Calculated properties

F-terminated amorphous HfO2 (6.7 F nm⁻²), surface Hf atom (bonded to 6 O, and to Cl of the adsorbate; 3.9 Å below the adsorbate-free surface's top heavy atom) beside intact adsorbed TiCl4, adsorbed at an areal density of 0.84/nm²; PBEsol ΔSCF on r2SCAN+rVV10 geometries (remark: its lab check passed, but had no case like this; one small patch, and a learned potential made the glass; the surface is metastable, as it has a lower form; a bond of the surface opens; less sure for a transition metal in a compound); Hf 4f7/2 core-level shift with respect to the substrate line 0.49 eV
wurtzite ZnO (P63mc), Ag on Zn's site, charge -1, no free-carrier scattering, 1e20 defects/cm³; HSE06 (partly with r2SCAN force constants) + T-matrix and Boltzmann transport (remark: the same calculation in r2SCAN missed its lab check on dopants that give free carriers; the longest shear waves are probably too slow); ⟨τ_ph-def⁻¹⟩ at 0.5 THz (mass difference only) 0.0047 ns⁻¹; ⟨τ_ph-def⁻¹⟩ at 1 THz (mass difference only) 0.078 ns⁻¹
SiBr3N(CH3)2* on TiSi2(131) (C54 phase, Si/Ti termination, cell with a < b < c); RPBE//rev-vdW-DF2 (remark: the same calculation in rev-vdW-DF2 missed its lab check; some starts fell apart, so it may be short-lived); surface binding energy of the adsorbate, E_b (negative if bound) -0.04 eV; E_f vs. CH4(g), NH3(g), SiH4(g), HBr(g) and H2(g) -0.11 eV
the aqueous cleavage of the Si-O bond of SiF3-OHf(OH)3 (a cluster model of a silicate of Hf) by HF, 3 further explicit waters, etchant at 1 mol/L, associative path; PBE0-D3(BJ)/SMD//B3LYP-D4 (remark: this method missed its lab check; the change with temperature is unreliable; the metal has fewer neighbors than in many solids, so may react far more easily than its film; the metal may hold too few waters; forms with a further bridge, which can be much lower, were left out); lg(k/s⁻¹) per bond from Eyring theory at 80 °C and c(etchant) = 1 mol/L 7.0
zinc-blende Si0.5Ge0.5 (No. 216), Mn substitutional on Si (MnSi), an ordered alloy, charge -2, spin 5/2, about Td symmetry, nucleus: Ge with 3 Si at 2.37 Å and 1 Mn at 2.46 Å, 2.46 Å from the atom with the most spin, mean of 4 alike; PBEsol on HSE06 geometries (remark: the isotropic part lacks core polarization); ⁷³Ge Fermi contact hyperfine interaction 5.46 MHz; uniaxial part (A∥ − A_iso)/2 of the Ge-73 hyperfine tensor -0.16 MHz
free-standing 2H-phase MoTe2 monolayer with one Te atom replaced by NH2; HSE06 (remark: such values missed their lab check); ε(0/+1) − E_v 0.77 eV; E_c − ε(0/+1) 0.80 eV; (+1/0) transition level referenced to vacuum -4.45 eV
O-covered Ir(111) (0.25 ML, fcc sites, 2×2), Mo atom (bonded to 5 Cl, and to O of the surface) of intact adsorbed MoCl5, adsorbed at an areal density of 0.98/nm²; RPBE ΔSCF on r2SCAN+rVV10 geometries (remark: not checked against measurements; may be in another magnetic state; at best metastable, as a reacted form is lower; a bond of the surface opens; less sure for a transition metal in a compound); vacuum-referenced Mo 3d5/2 binding-energy shift from Mo bonded to 6 C in gas-phase molybdenum hexacarbonyl (using the adsorbate-free surface's work function) 0.17 eV
α-cristobalite SiO2(101) with 4.9 single silanols per nm², band of the antisymmetric Si-Cl stretch of Cl bonded to Si (3 modes per cell) at the reacting site after the step O-SiMe3* + Si2Cl6 → O-Si(SiCl3)Cl2* + SiMe3Cl (earlier: SiMe3(NMe2) binds at O-H and loses NMe2 as HNMe2; SiCl3 = trichlorosilyl), 1.6 nm² cell; PBEsol (remark: such values missed their lab check in r2SCAN+rVV10; the product may have lower forms); ω_harm (intensity-weighted mean) 584 cm^-1